First-principles data

DFT (r2SCAN) run on amorphous In-Ga-Zn oxide (In:Ga:Zn = 3:1:2), O atom (bonded to 4 Zn; 2.60 Å from the defect) at an O vacancy with one H 4.0 Å away (charge -1; as H on metal; the missing O was bonded to 2 In and 2 Zn; the metals nearest to the vacant site are In at 1.3 Å, In at 1.7 Å, In at 2.8 Å, Zn at 3.8 Å and Ga at 3.8 Å) (remark: not checked against measurements; a learned potential made the glass; metals trap two of the electrons, and in HSE06 such forms are almost never as stable as charge +1; without the cell's charged background, about 0.2 eV higher per unit of positive charge; with the core hole its sign may differ) finished: O 1s XPS binding energy shift (initial-state approximation) referenced to the mean of all O sites in the defect-free film = -0.18 eV, initial-state O 1s core-level binding energy shift relative to the same atom in the defect-free structure = -0.14 eV